Computed values

a free-standing (0001) film of 4 cation layers cut from hexagonal (P-3m1) La2O3, indexed on a 3.9 × 3.9 × 6.1 Å cell, 2×2 cell, with 1 H2O taken up on each face per 53 Å² cell by HSE06 on r²SCAN+rVV10 geometries (remark: not checked against measurements; it may have no barrier to the lower form; only metastable) => film energy relative to the bulk hexagonal (P-3m1) phase and free H<sub>2</sub>O molecules at 0 K 198.0 meV per cation